Calculated properties

BiSbTe3 in P3m1, at 0.5 GPa by r2SCAN+D3(BJ) → calculated E_g^dir 0.375 eV